{"formula": "H2O adsorbed on Si(110), with one H on each top Si atom", "case": "coverage 0.80 per nm², intact", "xc": "ωB97M-V//r²SCAN+rVV10", "remark": "not checked against measurements", "electronic adsorption energy ΔE_ads, exothermic negative [eV]": -0.14}
{"formula": "NH3 on an a-Si3N4 slab with 4.3 F and 4.3 NH groups per nm²", "case": "coverage 0.86 per nm², intact", "xc": "RPBE-D3//r²SCAN+rVV10", "remark": "not checked against measurements; one small patch, and a learned potential made the glass; the surface is metastable, as it has a lower form", "electronic adsorption energy ΔE_ads, exothermic negative [eV]": -0.71}
{"formula": "H2S/Ag(111), clean surface", "case": "coverage 0.87 per nm², intact", "xc": "RPBE", "remark": "the same calculation in r2SCAN+rVV10 missed its lab check", "electronic adsorption energy ΔE_ads, exothermic negative [eV]": -0.01}
{"formula": "EtNH2 adsorbed on amorphous HfO2 with 6.7 OH per nm²", "case": "coverage 0.84 per nm², intact", "xc": "HSE06-D3//r²SCAN+rVV10", "remark": "not checked against measurements; one small patch, and a learned potential made the glass", "electronic adsorption energy ΔE_ads, exothermic negative [eV]": -1.37}
{"formula": "ClF3/freestanding 1L-MoS2 with V_S in the top S plane at a concentration of 1 per 16 sites of that plane", "case": "coverage 0.72 per nm², intact", "xc": "HSE06-D3//r²SCAN+rVV10", "remark": "not checked against measurements; at best metastable, as a reacted form is lower in r2SCAN+rVV10", "electronic adsorption energy ΔE_ads, exothermic negative [eV]": -0.32}
{"formula": "NbCl5 adsorbed on hydroxylated anatase TiO2(001), with 4.7 terminal OH per nm²", "case": "coverage 0.78 per nm², intact", "xc": "RPBE-D3//r²SCAN+rVV10", "remark": "not checked against measurements; the real surface's reconstruction is left out", "electronic adsorption energy ΔE_ads, exothermic negative [eV]": -1.24}
{"formula": "hexafluorobutadiene adsorbed on amorphous SiO2 with 4.1 Si-CH3 per nm²", "case": "coverage 0.69 per nm², intact", "xc": "r²SCAN+rVV10", "remark": "not checked against measurements; one small patch, and a learned potential made the glass; at best metastable, as a reacted form is lower in r2SCAN+rVV10", "electronic adsorption energy ΔE_ads, exothermic negative [eV]": -0.64}
{"formula": "CF2 on am-Al2O3 with a surface OH concentration of 7.2×10¹⁴ cm⁻²", "case": "coverage 0.90 per nm², intact", "xc": "HSE06-D3//r²SCAN+rVV10", "remark": "not checked against measurements; one small patch, and a learned potential made the glass; the surface is metastable, as it has a lower form; at best metastable, as a reacted form is lower in r2SCAN+rVV10; a bond of the surface opens", "electronic adsorption energy ΔE_ads, exothermic negative [eV]": -1.26}
{"formula": "CH3CCH on Al/Ni-terminated NiAl(110)", "xc": "optB88-vdW//rev-vdW-DF2", "remark": "the same calculation in rev-vdW-DF2 missed its lab check", "adsorbate binding energy (negative = attractive) [eV]": -1.94, "ΔE_form (ref. CH4(g) and H2(g)) [eV]": 2.83}
{"formula": "adsorbed HCl on Mo(110) with preadsorbed Cl at 8.0 atoms/nm²", "case": "1.12 nm² cell", "xc": "rev-vdW-DF2", "remark": "this method missed its lab check on clean surfaces", "adsorbate binding energy (negative = attractive) [eV]": -0.19}
{"formula": "SiH2I2 on the Mo/Si-terminated (110) surface of tetragonal MoSi2", "xc": "r²SCAN+rVV10//rev-vdW-DF2", "remark": "the same calculation in rev-vdW-DF2 missed its lab check", "adsorbate binding energy (negative = attractive) [eV]": -2.76, "reaction energy to form it from the gases HI, SiH4 and H2 [eV]": -4.16}
{"formula": "HCOOH adsorbed on 4H-SiC(0001), with one OH on each top Si atom", "case": "coverage 1.02 per nm², intact", "xc": "rev-vdW-DF2//r²SCAN+rVV10", "remark": "not checked against measurements; an idealized termination", "electronic adsorption energy ΔE_ads, exothermic negative [eV]": -0.56}
{"formula": "TMCS adsorbed on a bare GaN(10-10) surface", "case": "coverage 1.01 per nm², intact", "xc": "ωB97M-V//r²SCAN+rVV10", "remark": "not checked against measurements; at best metastable, as a reacted form is lower in r2SCAN+rVV10", "electronic adsorption energy ΔE_ads, exothermic negative [eV]": -0.96}
{"formula": "Rh(acac)3 on Rh(111) with 7.6 preadsorbed H atoms per nm²", "case": "1.57 nm² cell, acac: acetylacetonate", "xc": "r²SCAN+rVV10//rev-vdW-DF2", "remark": "the same calculation in rev-vdW-DF2 missed its lab check on clean surfaces; the slab's lower magnetic state isn't used", "adsorbate binding energy (negative = attractive) [eV]": -3.07, "change in adsorption energy relative to the clean surface (positive = weaker binding) [eV]": 0.20}
{"formula": "SiH4 on the bare MgO(100) surface", "case": "coverage 0.71 per nm², intact", "xc": "ωB97M-V//r²SCAN+rVV10", "remark": "not checked against measurements", "electronic adsorption energy ΔE_ads, exothermic negative [eV]": -0.35}
{"formula": "Co(tmeda)Cl2 adsorbed on Si-terminated CoSi2(111)", "case": "tmeda: tetramethylethylenediamine", "xc": "optB88-vdW//rev-vdW-DF2", "remark": "the same calculation in rev-vdW-DF2 missed its lab check; some starts fell apart, so it may be short-lived", "adsorbate binding energy (negative = attractive) [eV]": -2.01, "formation energy relative to Co(s), CH4(g), NH3(g), HCl(g) and H2(g) [eV]": 2.82}